Simulation summary

We ran vdW-DF2 on rutile VO2 [P42/mnm] and found that its magnetic moment per atom is 0.33 Bohr magnetons per atom.